| crystal | space group | case | method | remark | result |
|---|---|---|---|---|---|
| Si(100)(2×1) with two F atoms per dimer (one on each Si) | - | etch step (*Si)2(*SiF)SiF → the surface without it + SiF2(g) (SiF2 leaving, with its neighbour's F; doped with P; P in place of a subsurface Si, two bonds from the site), A_cell = 1.18 nm² | r2SCAN+rVV10 | for the first to leave a perfect terrace; for very heavy doping, and the dopant's effect is uncertain by about 0.1 eV; its k-points omit Γ, so the gap may be too wide | calculated band gap Eg of the thin slab after reaction (surface states included, any gas-phase product removed) 0.18 eV |
| monoclinic HfO₂ | P2₁/c, monoclinic | aluminum–titanium complex (Al_Hf–Ti_Hf), charge 0, spin 1/2, about C1 symmetry, nucleus: Hf with 7 O at 2.04 to 2.26 Å, 3.65 Å from the atom with the most spin | r2SCAN on HSE06 geometries | a lower, rearranged state exists; the isotropic part lacks core polarization | isotropic hyperfine coupling constant of ¹⁷⁷Hf -2.06 MHz; ¹⁷⁷Hf dipolar HFC A_dip (A∥ = A_iso + 2A_dip) -0.05 MHz |
| intermediate of the gas-phase ligand exchange AlH(CH3CH(CH3)O)(CH3) + AlH3 → AlH2(CH3CH(CH3)O) + AlH2(CH3) | - | singlet, with both the reactant and the product bonds | ωB97M-V//ωB97X-D3(BJ) | not checked against measurements | 298 K enthalpy referenced to the isolated reactants -98.7 kJ/mol |
| pristine β-Ga₂O₃(010) | - | Cl atom (bonded to 2 Ga of the surface; one of 2 alike) of reacted SiCl4 (split into Cl2Si (on O) and 2 × Cl (on Ga)), at a coverage of 0.73/nm² | r2SCAN+rVV10 | the surface is metastable, as it has a lower form; other products may be lower | closest Cl–Ga contact distance to the surface 2.28 Å; longest Cl–Ga bond length to the surface 2.40 Å; vertical offset Δz from the highest non-H atom of the pre-adsorption surface 1.6 Å |
| amorphous GaZnO_x (Ga/Zn = 1/5) | - | O atom (bonded to 4 Zn; 3.50 Å from the defect) at an O vacancy (charge +2; the missing O was bonded to 4 Zn; nearest metals Zn at 2.1 Å, Zn at 2.6 Å, Zn at 2.7 Å, Zn at 2.8 Å and Zn at 3.4 Å) | LAK on r2SCAN geometries | such values missed their lab check; a learned potential made the glass | ¹⁷O quadrupolar coupling constant C_Q -2.97 MHz |
| CH₂OH on the (0001) surface of ruthenium precovered with 2.0 CH₂CHCHCH₂ species per nm² | - | slab cell with a surface area of 1.02 nm² | rev-vdW-DF2 | - | shortest interfacial C–Ru bond, adsorbate C to surface Ru 2.13 Å; shortest interfacial H–Ru bond, adsorbate H to surface Ru 1.99 Å; shortest interfacial O–Ru bond, adsorbate O to surface Ru 2.30 Å; longest C-H bond length in the adsorbate 1.15 Å; C-O bond length of the adsorbed species 1.48 Å; O-H bond length of the adsorbed species 0.98 Å |
| initially bare (110)-oriented rutile SnO₂ after replacement of 3.1 × 10¹⁴ O atoms/cm² with 2 F per atom removed | - | 1.29 nm² slab cell | RPBE//r2SCAN+rVV10 | sensitive to the slab's thickness | shift of the vacuum level from the unmodified surface, relative to the potential deep in the slab 1.16 eV |
| gaseous SiCl2(NMe2) | - | name: dichloro(dimethylamido)silicon | binary-encounter-Bethe (BEB) theory on G0W0 levels//ωB97X-D3(BJ) | not checked against measurements | total cross section for ionization by electron impact at 10 eV 0.264 Å²; total cross section for ionization by electron impact at 12 eV 0.781 Å²; total cross section for ionization by electron impact at 15 eV 2.75 Å²; total cross section for ionization by electron impact at 20 eV 6.98 Å²; total cross section for ionization by electron impact at 30 eV 12.9 Å²; total cross section for ionization by electron impact at 50 eV 17.5 Å² |
| slab of Si₀.₅Ge₀.₅(100) with OH and H bonded to the Si and Ge atoms of each dimer, respectively, on alternating sides of the row | - | etch step (*Ge)2(*GeH)Si(OH) + HF(g) + H2O(g) → (*Ge)2SiF(OH) + *GeH2 + H2O(g) (HF breaking the Si-Ge dimer bond, with H2O as the proton's relay), Si site with initial bond lengths Si-O 1.66 Å and Si-Ge 2.39, 2.39, 2.46 Å, breaking the 2.46 Å bond, 1.22 nm² cell | RPBE//r2SCAN+rVV10 | not checked against measurements; one random arrangement of the alloy | energy change on co-adsorbing the two unreacted molecules (negative means bound) -0.64 eV; reaction energy from separated reactants to separated products -0.79 eV; net energy change from separated reactants to separated products at the best site located -0.85 eV; ΔE (separated reactants → adsorbed products) -0.83 eV; desorption energy E_des of the volatile product 0.04 eV |
| the gas-phase protolysis Mo(OH)3Cl2 + H2O → Mo(OH)4Cl + HCl | - | - | ωB97M-V//ωB97X-D3(BJ) | - | Eckart tunneling coefficient of the highest-lying transition state at 100 °C 1.1; Eckart tunneling coefficient of the highest-lying transition state at 200 °C 1.1; Eckart tunneling coefficient of the highest-lying transition state at 300 °C 1; Eckart tunneling coefficient of the highest-lying transition state at 400 °C 1 |
| low-density amorphous InGaZnO₄ (4.75 g/cm³) | - | O atom (bonded to 2 In, 1 Ga and 1 Zn; 3.10 Å from the defect) at an O vacancy with one H 4.1 Å away (charge +1; as H on metal; the missing O was bonded to 2 Ga and 1 Zn; the metals nearest to the vacant site are Zn at 2.0 Å, Ga at 2.5 Å, Ga at 3.3 Å, In at 3.6 Å and In at 3.7 Å) | r²SCAN | not checked against measurements; a learned potential made the glass; includes a lasting rearrangement of the glass; without the cell's charged background, about 0.2 eV higher per unit of positive charge; with the core hole its sign may differ | O 1s XPS binding energy shift (initial-state approximation) referenced to the mean of all O sites in the defect-free film 0.52 eV; initial-state oxygen 1s core-electron binding energy minus that of the same atom without the defect 0.12 eV |
| reaction Ru(Me-amd)2(CO)2(g) + Al(CH3CH(CH2)CH3)3(g) → RuAl(s) + 3 CH3C(CH2)CH3(g) + 4/3 CH3CCH(g) + 4 HCN(g) + 2 CO(g) + 35/6 H2(g) | - | Me-amd: N,N'-dimethylacetamidinate | ωB97M(2) with measured sublimation enthalpies and rev-vdW-DF2's formation energy of the solid | the same calculation in ωB97M-V missed its lab check | ΔH_298K for the reaction 9.84 eV |
| amorphous Ga-Zn oxide (Ga:Zn = 5:1) | - | Ga atom (bonded to 4 O at 1.84 to 1.88 Å) (the higher in coupling of 2 such), defect-free, quenched sample 3 | LAK on r2SCAN geometries | such values missed their lab check; a learned potential made the glass | ⁷¹Ga C_Q 24.5 MHz |
| the second transition state in the aqueous cleavage of the Ge-Si bond of GeH(SiH3)(OH)-SiH3 (a cluster model of SiGe) by OH⁻ with N(CH3)4⁺ | - | 3 further explicit waters, etchant at 1 mol/L, its parts already together, direct path with no adduct; at this point: H transfer | B3LYP-D4/C-PCM | - | d(Ge–Si) for the bond to the leaving group 4.130 Å; unsigned wavenumber of the imaginary mode 1130 1/cm |
| SiC | F4̄3m, cubic | compressed along the [111] axis, cell otherwise free to relax | r²SCAN | - | ΔV/V0 at a compressive strain of 0.8% -0.7 %; ΔV/V0 at a compressive strain of 2% -1.6 %; ΔV/V0 at a compressive strain of 4% -3.2 %; ΔV/V0 at a compressive strain of 6% -4.8 %; ΔV/V0 at a compressive strain of 8% -6.2 %; ΔV/V0 at a compressive strain of 10% -7.6 % |
| ZnO | - | sulfur–vacancy complex (S_O–V_Zn), charge +1, spin 1/2, about C1 symmetry, nucleus: S with 1 O at 1.63 Å and 2 Zn at 2.42 to 2.69 Å, part of the defect and with the most spin | DD-PBE0 on HSE06 geometries | - | ³³S quadrupolar coupling constant CQ 45.1 MHz; atomic spin population (Voronoi partitioning) 0.463 electrons |